Calculated properties

Within r2SCAN, a (1 3 1)-oriented intermetallic Fe₅Be surface in Cmmm is found to have an adsorption energy of whole N2 in r2SCAN of -1.03 eV. a (0 1 0)-oriented intermetallic Ca₃Pt₄ZnAl₆ surface in Immm was studied in r2SCAN, where its adsorption energy of whole N2 in r2SCAN equals -1.49 eV. A (1 1 0) slab of iron aluminum boride (Fe₅Al₃B₂) in P4/mbm was studied in r2SCAN, where its adsorption energy of whole N2 in r2SCAN equals -0.79 eV. Within r2SCAN, a (0 0 1) slab of calcium gallium germanide (Ca₄Ga₃Ge) in Pmm2 is found to have an adsorption energy of whole N2 in r2SCAN of -0.22 eV. a (1 0 0)-oriented intermetallic Fe₃Co surface in P4/mmm was studied in r2SCAN, where its adsorption energy of whole N2 in r2SCAN equals -0.98 eV. Within r2SCAN, a (0001) slab of hafnium aluminum carbide (Hf₂Al₃C₄) in P6₃/mmc is found to have an adsorption energy of whole N2 in r2SCAN of -0.25 eV. a (0 0 1)-oriented intermetallic Mn₃Al surface in I4/mmm was studied in r2SCAN, where its adsorption energy of whole N2 in r2SCAN equals -1.54 eV. Within r2SCAN, a (1 1 2)-oriented Y₄Sb₂O surface in I4/mmm is found to have an adsorption energy of whole N2 in r2SCAN of -2.33 eV. Within r2SCAN, a (0001)-oriented intermetallic Th₂Zn₁₇ surface in R-3m is found to have an adsorption energy of whole N2 in r2SCAN of -0.87 eV. The (0001) surface of Co7Pt in P-6m2 was studied in r2SCAN, where its adsorption energy of whole N2 in r2SCAN equals -0.49 eV. a (1 1 0)-oriented intermetallic Fe₃GaAl₂ surface in Pmmm was studied in r2SCAN, where its adsorption energy of whole N2 in r2SCAN equals -0.16 eV. A (0 0 1) slab of gadolinium cobalt aluminum carbide (Gd₂Co₂AlC) in Immm was studied in r2SCAN, where its adsorption energy of whole N2 in r2SCAN equals -1.11 eV. The (201) surface of BaAg3Si in P4/nmm was studied in r2SCAN, where its adsorption energy of whole N2 in r2SCAN equals -0.18 eV. A (0 0 1) slab of calcium iridium gallium germanide (CaIr₂GaGe) in I4mm was studied in r2SCAN, where its adsorption energy of whole N2 in r2SCAN equals -0.25 eV. a (2 2 1)-oriented intermetallic Fe₅Ga₃ surface in Cmmm was studied in r2SCAN, where its adsorption energy of whole N2 in r2SCAN equals -0.31 eV. Within r2SCAN, the (001) surface of La3SnO2 in I4/mmm is found to have an adsorption energy of whole N2 in r2SCAN of -1.37 eV.